First-principles data

r2SCAN run on Cs3Na9(BO3)4 [P1] finished: density = 3.54 g cm⁻³, crystal binding energy relative to isolated atoms = 4.63 eV/atom